At the r²SCAN+rVV10 level, GdBi17Te17Se18S (space group Cm) shows a ρ_calc of 7.02 g/cm^3, a signed distance to the hull of all other phases (positive above) of 67 meV/atom and a cohesion energy of 2.98 eV/atom.
At the r2SCAN level, the point defect O_i in AlB2-type NbB2 (space group P6/mmm) (remark: in a cell of 24 atoms) shows an Eb of one added O atom of -1.37 eV and a volume occupied by a single inserted O atom of 12.9 Å^3.
According to r2SCAN, CuHgBe2AlTe5 (space group C222) has a volume per atom of 27 A^3/atom.
According to r2SCAN, Pt14ZnGe (space group R3m) has a ρ_calc of 19.67 g/cm^3, a signed distance to the hull of all other phases (positive above) of 45 meV/atom, a cohesion energy of 5.45 eV/atom and a total DOS at the Fermi energy of 1.13 per eV per atom.
At the r²SCAN+U level, V2Sb2O7 (space group P2_1/c) shows a formation energy of -1.9 eV/atom.
At the r2SCAN level, IrPt20Cu7Au4 (space group P4/mmm) shows a volume per atom of 15 A^3/atom.
At the r2SCAN level, a (010)-oriented surface of SrPdIn2 (space group Cmcm) shows a surface formation energy of 0.7 J/m2.
At the r²SCAN+rVV10 level, CsNi27Ge9Te18 (space group P-6m2) shows a formation energy of -0.2 eV/atom.
According to PBEsol, a (0001)-oriented surface of Hf7B10N2 (space group P-6m2) has a workfunction of 4.0 eV.
According to PBEsol, ScZr6TaN8 (space group Fm-3m) has a magnetization M of 0.0 μB per atom.
According to r2SCAN, Mo3B2 (space group P4/mbm) has a compression modulus of 314 GPa.
At the HSE06 level, Ca7Ge2S6 (space group R-3m) shows a calculated band gap of 1.3 eV.
According to r2SCAN, Li2MgZr2N4 (space group R-3m) has a ρ_calc of 4.77 g/cm^3, a signed distance to the hull of all other phases (positive above) of 8 meV/atom and a cohesion energy of 5.37 eV/atom.
At the r2SCAN level, W3Pd (space group P4/nmm) shows a volume per atom of 16 A^3/atom.
According to r²SCAN+rVV10, the (10-17) surface of YSi3 (space group R-3m) has a surface formation energy of 0.9 J/m2.
At the r²SCAN+rVV10 level, ZrTiIn2Si3Te (space group Cmcm) shows an average surface energy of the equilibrium crystal shape of 0.66 J/m2, a percentage of total facet area from the dominant form in the equilibrium morphology of 63 %, a flatness of the Wulff polyhedron of 3.18, a degree of elongation of the equilibrium particle shape of 1.05, an ECS sphericity of 0.72 and a formation energy of a 5-nanometer particle of -0.397 eV/atom.
According to HSE06, with the vacuum from r²SCAN+rVV10, a (100)-oriented surface of TlBi5B10O24 (space group P2_1) has an electron affinity χ of the lowest-energy surface calculated with HSE06 of 5.45 eV.
At the r²SCAN+rVV10 level, chalcopyrite BeSnP2 shows a compression modulus of 81 GPa.
According to r2SCAN, RbCrGeSe2S2 (space group R3) has a volume per atom of 29 A^3/atom.
According to HSE06, zircon-type TaBO4 has a calculated smallest direct gap of 5.30 eV, a ρ_calc of 8.04 g/cm^3 and a signed distance to the hull of all other phases (positive above) of -56 meV/atom. As measured, TaBO4 (I41/amd) has a density of 7.86 g/cm³ (behierite).
According to r2SCAN, Ti3Mo2Tc2 (space group Cmcm) has a magnetization M of 0.0 μB per atom.
According to r2SCAN, AuScW2O8 (space group C2/c) has a Gibbs free energy change for converting adsorbed OH to adsorbed O of 1.62 eV, an OH adsorption free energy of 2.85 eV and an unsigned offset of the step free energy ΔG(OH → O) from 1.6 eV of 0.02 eV.
According to r²SCAN+U, Ba4La2Fe3GaO12F2 (space group Pmma) has a ρ_calc of 6.32 g/cm^3 and a signed distance to the hull of all other phases (positive above) of 20 meV/atom.
At the r2SCAN level, CaAg2ZrO4 (space group P2/c) shows a calculated band gap of 2.5 eV.
At the r²SCAN+rVV10 level, Mg3GaN (space group Pm-3m) shows a volume per atom of 15 A^3/atom.
At the r2SCAN level, K2Pt8P (space group Amm2) shows a modulus of rigidity of 55 GPa and a tensile modulus of 147 GPa.
At the r2SCAN level, the point defect He_i in ScHf3N5 (space group Cm) (remark: in a cell of 18 atoms) shows an Eb of one added He atom of -0.73 eV and a volume occupied by a single inserted He atom of 1.7 Å^3.
According to r2SCAN, Ca2Al2O5 (space group Pmna) has a ρ_calc of 3.49 g/cm^3, a signed distance to the hull of all other phases (positive above) of 180 meV/atom and a cohesion energy of 5.97 eV/atom. Experiment gives Ca2Al2O5 (Ima2) a density of 3.481 g/cm³ (X-ray density).
According to DD-RSH-CAM with spin-orbit coupling, HgBeTe2 (space group I-42d) has a calculated band gap of 1.8 eV.
At the r²SCAN+rVV10 level, Ca2O(O2) (space group P2/c) shows a volume per atom of 13 A^3/atom.
At the r2SCAN level, Ti2TcBe (space group P4/mmm) shows a formation energy of -0.4 eV/atom.
According to HSE06, Ta2VN5 (space group Cmcm) has a calculated band gap of 1.5 eV.